first transition state in the aqueous cleavage of the Si-F bond of Si(OH)3-F by H3PO4, 3 further explicit waters, etchant at 1 mol/L, associative path; at this point: Si-O forms
functional: ωB97M-V/SMD//B3LYP-D4
Wiberg bond order between the central Si and the leaving F: 0.58
IAO charge on the central Si atom: 1.97 e
leaving F atom charge (IAO): -0.61 e
Wiberg bond index (WBI) for the incipient Si–O bond: 0.20

SiF3-F in aqueous solution, starting species, no attack yet on the dash-marked bond
functional: ωB97M-V/SMD//B3LYP-D4
Wiberg bond order between the central Si and the leaving F: 0.68
IAO charge on the central Si atom: 2.23 e
leaving F atom charge (IAO): -0.56 e
HOMO energy level (E_HOMO): -15.224 eV
orbital energy of the possibly diffuse LUMO: 0.583 eV

the second transition state in the aqueous cleavage of the Si-F bond of Si(SiH3)3-F (a cluster model of silicon after a halogen's etch) by OH⁻, 3 further explicit waters, etchant at 1 mol/L, associative path; at this point: Si-F breaks
functional: ωB97M-V/SMD//B3LYP-D4
Wiberg bond order between the central Si and the leaving F: 0.18
IAO charge on the central Si atom: 0.62 e
leaving F atom charge (IAO): -0.70 e

intermediate in the aqueous cleavage of the Si-F bond of Si(OH)3-F by acid hydrolysis with H3O⁺, 3 further explicit waters, etchant at 1 mol/L, associative path; at this point: adduct
functional: ωB97M-V/SMD//B3LYP-D4
Wiberg bond order between the central Si and the leaving F: 0.54
IAO charge on the central Si atom: 1.95 e
leaving F atom charge (IAO): -0.63 e

SiH3-F in aqueous solution, starting species, no attack yet on the dash-marked bond
functional: ωB97M-V/SMD//B3LYP-D4
Wiberg bond order between the central Si and the leaving F: 0.61
IAO charge on the central Si atom: 1.12 e
leaving F atom charge (IAO): -0.60 e
HOMO energy level (E_HOMO): -11.943 eV
orbital energy of the possibly diffuse LUMO: 1.063 eV

the third transition state in the aqueous cleavage of the Si-F bond of Si(OSiH3)3-F (a cluster model of fluorinated SiO2) by water (helped by NH4⁺), 3 further explicit waters, etchant at 1 mol/L, associative path; at this point: Si-F breaks
functional: ωB97M-V/SMD//B3LYP-D4
Wiberg bond order between the central Si and the leaving F: 0.16
IAO charge on the central Si atom: 1.91 e
leaving F atom charge (IAO): -0.64 e

intermediate in the aqueous cleavage of the Si-F bond of Si(OSiH3)(OH)2-F (a cluster model of fluorinated SiO2) by water (helped by HF), 3 further explicit waters, etchant at 1 mol/L, associative path; at this point: adduct
functional: ωB97M-V/SMD//B3LYP-D4
Wiberg bond order between the central Si and the leaving F: 0.49
IAO charge on the central Si atom: 1.92 e
leaving F atom charge (IAO): -0.64 e

the second transition state in the aqueous cleavage of the Si-F bond of Si(OH)3-F by water (helped by NH3), 3 further explicit waters, etchant at 1 mol/L, associative path; at this point: H transfer
functional: ωB97M-V/SMD//B3LYP-D4
Wiberg bond order between the central Si and the leaving F: 0.50
IAO charge on the central Si atom: 1.91 e
leaving F atom charge (IAO): -0.66 e

the second transition state in the aqueous cleavage of the Si-F bond of Si(OH)F2-F by water (helped by HF), 3 further explicit waters, etchant at 1 mol/L, associative path; at this point: H transfer
functional: ωB97M-V/SMD//B3LYP-D4
Wiberg bond order between the central Si and the leaving F: 0.52
IAO charge on the central Si atom: 2.04 e
leaving F atom charge (IAO): -0.64 e

intermediate in the aqueous cleavage of the Si-F bond of Si(OSiH3)3-F (a cluster model of fluorinated SiO2) by NH3, 3 further explicit waters, etchant at 1 mol/L, associative path; at this point: adduct
functional: ωB97M-V/SMD//B3LYP-D4
Wiberg bond order between the central Si and the leaving F: 0.48
IAO charge on the central Si atom: 1.89 e
leaving F atom charge (IAO): -0.61 e
WBI(Si–N, new bond): 0.46

the third transition state in the aqueous cleavage of the Si-F bond of Si(OH)F2-F by acid hydrolysis with H3O⁺, 3 further explicit waters, etchant at 1 mol/L, associative path; at this point: Si-F breaks and H transfer
functional: ωB97M-V/SMD//B3LYP-D4
Wiberg bond order between the central Si and the leaving F: 0.19
IAO charge on the central Si atom: 2.04 e
leaving F atom charge (IAO): -0.59 e

the intermediate in the aqueous cleavage of the Si-F bond of Si(SiH3)3-F (a cluster model of silicon after a halogen's etch) by HO2⁻ (keeping its O-O bond), 3 further explicit waters, etchant at 1 mol/L, associative path; at this point: adduct
functional: ωB97M-V/SMD//B3LYP-D4
Wiberg bond order between the central Si and the leaving F: 0.37
IAO charge on the central Si atom: 0.62 e
leaving F atom charge (IAO): -0.69 e
WBI(Si–O, new bond): 0.47